Simulation summary

When monoclinic SbSe<sub>2</sub> in C2/m, monoclinic is calculated with r²SCAN+D4, the calculated lowest direct bandgap is 1.085 eV. We ran DFT (LDA) on neutral antisite zinc on the mercury sublattice (site 1 of 3) in orthorhombic CdHg<sub>3</sub>ZnSe<sub>5</sub> in Imm2, orthorhombic (30 atoms per supercell, pure elements as reference) (remark: doubtful: it includes the strain energy of another functional's geometry) and found that its defect formation energy is -0.65 eV. We ran vdW-DF3-opt2 on trigonal LiGeBiTe<sub>3</sub> (11-20) in P3m1, trigonal (6.4 Å slab) and found that its electron affinity is 4.36 eV. When sodium on the indium site in hexagonal Ni<sub>3</sub>In in P6<sub>3</sub>/mmc, hexagonal (1/6 substitution) is calculated with DFT-r2SCAN, the density of electronic states g(E) within roughly 0.4 eV on either side of the Fermi level is 0.831 states/eV per atom and the maximum local spin moment is 0.385 μB. When the (010) surface of Ga2Al3AsSb4 in Cm (4.3 Å film) is calculated with DFT-PBEsol, the E<sub>surf</sub> is 0.52 J/m^2. We ran DFT-r2SCAN on the (0001) surface of Pd2Ag7 in P-31m (20.8 Å film) and found that its E<sub>surf</sub> is 0.94 J/m^2. We ran DFT-PBEsol on a neutral N vacancy in inverse perovskite TlCa3N (40-atom cell, chemical potentials of the pure elements) (remark: doubtful) and found that its defect formation energy is 1.42 eV. We ran r²SCAN+D3(BJ) on monoclinic Zr<sub>4</sub>TeS<sub>7</sub> in Cm, monoclinic and found that its cell volume per atom is 24.3 Å³/atom.